DFT results

Crystal; System; Functional; Remark; Result
SiO2 (amorphous, dried, strained exposed Si, 1.4 free OH/nm²); reaction O-H* + GeCl4 → O-GeCl3* + HCl, surface cell area 1.45 nm²; optB88-vdW//r2SCAN+rVV10; "not checked against measurements; one patch of a glass that a learned potential made; the slab has a lower form"; "final-state energy with products adsorbed, relative to reactants at infinite separation -0.49 eV; reaction energy between isolated reactants and isolated products -0.17 eV; desorption energy E_des of the gas-phase product 0.33 eV"
amorphous Si2N2O with 1.7 NH2, 3.4 OH and 3.4 NH per nm²; reaction N-H* + SiH4 → N-SiH3* + H2, 1.18 nm² cell; HSE06-D3(BJ)//r2SCAN+rVV10; "not checked against measurements; its edge-sharing tetrahedra may be unusually reactive; one patch of a glass that a learned potential made; the slab has a lower form"; "final-state energy with products adsorbed, relative to reactants at infinite separation -0.53 eV; reaction energy between isolated reactants and isolated products -0.45 eV; desorption energy E_des of the gas-phase product 0.08 eV"
bare Ru(0001); "reaction [C6H5N]H* + Ru(EtCp)(NC4H4) → [C6H5N]Ru(NC4H4)* + EtCpH (Ru(EtCp)(NC4H4) = (ethylcyclopentadienyl)(pyrrolyl)ruthenium) at a full inhibitor layer of aniline (bound by aniline → C6H6N* + ½ H2; 1.9 per nm²), 1.57 nm² cell"; rev-vdW-DF2//r2SCAN+rVV10; "not checked against measurements; other bonds change too"; "final-state energy with products adsorbed, relative to reactants at infinite separation -0.27 eV; reaction energy between isolated reactants and isolated products -0.02 eV"
IrH(CO)3 + H → Ir(CO)3 + H2 reaction with all species adsorbed on Al/Ir-terminated IrAl(110); -; r2SCAN+rVV10//rev-vdW-DF2; this method puts whole depositions too far uphill; surface reaction energy ΔE, each adsorbate in its own cell 0.79 eV
the reaction CH3C(CH)O* → CH3C(C)O* + H* on Mo(110); -; optB88-vdW//rev-vdW-DF2; not checked against measurements; surface reaction energy ΔE, each adsorbate in its own cell -0.32 eV
O-transfer step from adsorbed N2O to the Rh(111) surface, N2O* → N2* + O*; -; r2SCAN+rVV10//rev-vdW-DF2; "not checked against measurements; the slab's lower magnetic state isn't used"; surface reaction energy ΔE, each adsorbate in its own cell -2.70 eV
elementary step NiCl2* + Si* ⟶ NiCl* + SiCl* on Ni-terminated δ-phase Ni2Si(100) (axes b < a < c); -; rev-vdW-DF2; "this method puts whole depositions too far uphill; the surface itself rearranges"; surface reaction energy ΔE, each adsorbate in its own cell 0.03 eV
reaction SiH2I* → SiHI* + H* on Si-terminated ZrSi2(021) (axes c < a < b); -; RPBE//rev-vdW-DF2; not checked against measurements; surface reaction energy ΔE, each adsorbate in its own cell -0.34 eV
OH-terminated amorphous Al2O3 (7.2 OH nm⁻²); reaction O-H* + IMe → O* and (IMe·H)* (IMe = 1,3-dimethylimidazol-2-ylidene), surface cell area 1.11 nm²; optB88-vdW//r2SCAN+rVV10; "not checked against measurements; one patch of a glass that a learned potential made; the slab has a lower form"; final-state energy with products adsorbed, relative to reactants at infinite separation -1.97 eV
the reaction SiHF* → SiF* + H* on Si-terminated Mo3Si(110); -; optB88-vdW//rev-vdW-DF2; not checked against measurements; surface reaction energy ΔE, each adsorbate in its own cell 0.30 eV
amorphous Si3N4 film surface with NH2 and NH site densities of 4.3 and 4.3 nm⁻², respectively; "reaction N-H* + Ru(tmm)(CO)3 → N-Ru(CO)3(tmm·H)* (Ru(tmm)(CO)3 = tricarbonyl(trimethylenemethane)ruthenium) at a full inhibitor layer of benzotriazole (bound by benzotriazole + NH2* → C6H4N3* + NH3; 3.4 per nm²), less one molecule per cell,, surface cell area 1.16 nm²"; rev-vdW-DF2//r2SCAN+rVV10; "not checked against measurements; its edge-sharing tetrahedra may be unusually reactive; one patch of a glass that a learned potential made; the slab has a lower form"; final-state energy with products adsorbed, relative to reactants at infinite separation 0.67 eV
the reaction AlClF2* → AlF2* + Cl* on Al-terminated γ-TiAl(110); -; RPBE//rev-vdW-DF2; this method puts whole depositions too far uphill; surface reaction energy ΔE, each adsorbate in its own cell 0.40 eV
the reaction CH3CCH2* → CH2CCH2* + H* on Si-terminated NiSi2(111); -; rev-vdW-DF2; not checked against measurements; surface reaction energy ΔE, each adsorbate in its own cell 0.00 eV
clean tungsten (110) surface; "reaction [C4H3N]H* + Hf(NMe2)4 → [C4H3N]Hf(NMe2)3* + HNMe2 (Hf(NMe2)4 = tetrakis(dimethylamido)hafnium) at a full inhibitor layer of pyrrole (bound by pyrrole → C4H4N* + ½ H2; 4.7 per nm²), surface cell area 1.48 nm²"; optB88-vdW//r2SCAN+rVV10; not checked against measurements; "final-state energy with products adsorbed, relative to reactants at infinite separation -0.35 eV; reaction energy between isolated reactants and isolated products 0.30 eV"
OH-terminated amorphous HfO2 (6.7 OH nm⁻²); "reaction [C2H5O]* + HfCl4 → Cl* + [C2H5O]HfCl3 at a full inhibitor layer of ethanol (bound by EtOH + OH* → C2H5O* + H2O; 5.9 per nm²), less one molecule per cell,, surface cell area 1.19 nm²"; optB88-vdW//r2SCAN+rVV10; "not checked against measurements; one patch of a glass that a learned potential made; the separated products may be too high"; reaction energy between isolated reactants and isolated products -0.38 eV
elementary step RhCl(PF3)2* → Rh(PF3)2* + Cl* on the Si-terminated (011) surface of MnP-type RhSi (axes b < a < c); -; optB88-vdW//rev-vdW-DF2; this method puts whole depositions too far uphill; surface reaction energy ΔE, each adsorbate in its own cell -0.57 eV
surface dissociation step Ti(NH)Cl* + * → TiNCl* + H* on N/Ti-terminated TiN(100); -; RPBE//rev-vdW-DF2; this method puts whole depositions too far uphill; surface reaction energy ΔE, each adsorbate in its own cell 0.87 eV
H-covered AlN(0001); "reaction GaCl3(g) + H* → GaCl2* + HCl(g) (exchange with a surface group; the molecule's Cl atom bonds to the surface group's H atom, and the rest of the molecule stays on the surface) at a surface Al atom, H on three top atoms in four, 1.00 nm² cell"; RPBE//r2SCAN+rVV10; "not checked against measurements; other bonds change too"; "energy of the separated products relative to the separated reactants -0.92 eV; reaction energy from separated reactants to adsorbed products, before desorption -0.81 eV; desorption energy E_des (gaseous product) -0.11 eV"
H atom transfer from adsorbed TaH(CH3)3Cl to the Al-terminated Al3Ta(110) surface, leaving Ta(CH3)3Cl*; -; r2SCAN+rVV10//rev-vdW-DF2; this method puts whole depositions too far uphill; surface reaction energy ΔE, each adsorbate in its own cell 0.25 eV
the reaction CH2CHCH(CH2)O* → CH2CHCHCH2* + O* on Ir(111); -; rev-vdW-DF2; not checked against measurements; surface reaction energy ΔE, each adsorbate in its own cell -0.40 eV
reaction Zn(C2H5)(hfac)* → Zn(hfac)* + C2H5* on Cu(111); hfac: hexafluoroacetylacetonate; RPBE//rev-vdW-DF2; this method puts whole depositions too far uphill; surface reaction energy ΔE, each adsorbate in its own cell -0.39 eV
reaction Mo((CH3)3CN)2* → Mo((CH3)3CN)* + (CH3)3CN* on Si-terminated hexagonal MoSi2(10-11); -; rev-vdW-DF2; this method puts whole depositions too far uphill; surface reaction energy ΔE, each adsorbate in its own cell -0.44 eV
surface reaction CHCHCHCC_ads → CHCHCH_ads + C2_ads on RuAl(100), Al termination; -; RPBE//rev-vdW-DF2; not checked against measurements; surface reaction energy ΔE, each adsorbate in its own cell 0.28 eV
formation of Mo(CO)3* and CO* from Mo(CO)4* on the Mo/N-terminated (001) facet of β-phase Mo2N; -; r2SCAN+rVV10//rev-vdW-DF2; "this method puts whole depositions too far uphill; a bond is so stretched that an adsorbate may be little more than its pieces; a ligand is bound by another atom than usual"; surface reaction energy ΔE, each adsorbate in its own cell -0.19 eV
dissociation of adsorbed SiH2CH3 to adsorbed CH3 and SiH2 on Si-terminated HfSi(210) (lattice constants b < c < a); -; RPBE//rev-vdW-DF2; not checked against measurements; surface reaction energy ΔE, each adsorbate in its own cell 0.91 eV
the reaction TiI2* + H* → TiI* + HI* on Si-terminated TiSi(210) (axes b < c < a); -; optB88-vdW//rev-vdW-DF2; this method puts whole depositions too far uphill; surface reaction energy ΔE, each adsorbate in its own cell 2.12 eV
Si(100)-(2×1) slab fully H-capped at the dimers, one H per dimer atom; "etch step (*Si)2SiH2 + H(g) → (*Si)SiH3 + *Si• (H• breaking the Si-Si back bond; once the site has reacted with 1 H2), 1.18 nm² supercell"; r2SCAN+rVV10; not checked against measurements; energy of reaction, separated reactants to product -1.06 eV
surface dissociation step SiF3I* + * → SiF2I* + F* on Co/Si-terminated CoSi(100); -; optB88-vdW//rev-vdW-DF2; not checked against measurements; surface reaction energy ΔE, each adsorbate in its own cell -0.94 eV
OH-terminated amorphous Ta2O5 (4.7 OH nm⁻²); reaction O-H* + MoOCl4 → O-MoCl4(OH)*, surface cell area 1.27 nm²; r2SCAN+rVV10; "not checked against measurements; one patch of a glass that a learned potential made; the slab has a lower form"; final-state energy with products adsorbed, relative to reactants at infinite separation -0.97 eV
hydrogen-passivated silicon (001) surface with 2×1 periodicity; reaction H* + H* → H2(g) (recombinative desorption) at neighbouring atoms of two dimers in one row (Si-H and C-H), 2.36 nm² supercell; r2SCAN+rVV10; not checked against measurements; "E_rxn to fully separated products 2.74 eV; ΔE(ads. products), pre-desorption reaction energy 2.69 eV; desorption energy E_des (gaseous product) 0.05 eV"
H atom transfer from adsorbed CH3NH to the Si-terminated CoSi2(111) surface, leaving CH2NH*; -; RPBE//rev-vdW-DF2; not checked against measurements; surface reaction energy ΔE, each adsorbate in its own cell 0.55 eV
cleavage of CH3C* into CH3* and adsorbed carbon on θ-CuAl2(001) terminated by Al; -; RPBE//rev-vdW-DF2; not checked against measurements; surface reaction energy ΔE, each adsorbate in its own cell 0.55 eV